Calculated properties

Calculations on rhombohedral RbGd2F7 [R-3m] with PBE yield a net spin moment of 0.00 μ_B/atom. Calculations on monoclinic LuYAl2O6 [P21/m] with r2SCAN yield a ρ of 6.84 g/cm3, an E_hull (compound itself excluded from the hull) of 10 meV atom⁻¹ and an E_coh of 6.89 eV per atom. Calculations on tetragonal ThMn4Sn2 [P42/mnm] with r2SCAN yield a maximum local magnetic moment of 3.92 μB, a spontaneous magnetization of 0.00 T, an abs(P(E_F)) of 0.0 % and an E(lowest non-FM order) − E(FM) of -92 meV per magnetic atom. Calculations on hexagonal Mn3Ni3SbAs2 [P-62m] with r2SCAN (remark: the magnetic order is undecided) yield a net spin moment of 1.31 μ_B/atom. With r2SCAN, we obtain for orthorhombic TlPH2 [Cmcm] (non-spin-polarized) a volume per atom of 19.5 A^3/atom. Calculations on rhombohedral SbSCl9 [R-3m] with r²SCAN+D4 yield a volume per atom of 27.0 A^3/atom. Calculations on monoclinic RbNiMn2O6 [Cm] with the learned potential PET-OMATPES, at its own relaxed structure and not DFT's yield an equilibrium volume predicted by a machine-learned interatomic potential of 14.23 A^3/atom, a formation energy ΔE_f with structures relaxed and evaluated by a machine-learned interatomic potential of -1.848 eV per atom and an energy relative to competing phases from a machine-learning potential at its own optimized geometries of -46 meV atom⁻¹. With r2SCAN, we obtain for orthorhombic Rb5AgO2(CO3) [Pmm2] a ΔH_f of -1.41 eV per atom. With rev-vdW-DF2, we obtain for monoclinic PdSCl [C2/m] a computed band gap of 0.60 eV. With PBE, we obtain for tetragonal NbB2 [I41/amd] a net spin moment of 0.00 μ_B/atom. With r²SCAN+rVV10, we obtain for triclinic PbMn2O3(CO3) [P-1] a net spin moment of 0.20 μ_B/atom. Calculations on cubic ordered K0.25Na0.75Cl [Pm-3m] with r²SCAN+rVV10 yield a ρ of 2.14 g/cm3, an E_hull (compound itself excluded from the hull) of 48 meV atom⁻¹ and an E_coh of 3.33 eV per atom.